Formula, System, Theory, Remark, "C 1s BE (vs. E_vac of the adsorbate-free surface, one-point calibration to experiment) [eV]"
(101) surface of α-cristobalite SiO2 with a single-silanol density of 4.9 nm⁻², "C atom (in C9H22N3, which has no bond to the surface; bonded to H, N and 2 C; one of 2 alike) of reacted N,N'-diisopropyl-N'',N''-dimethylguanidine (turned into C9H22N3 (with H from the slab, with no bond to the surface)), coverage 0.61 per nm²", HSE06 ΔSCF on r²SCAN+rVV10 geometries, "its lab check passed, but had no case like this; other products may be lower", 292.23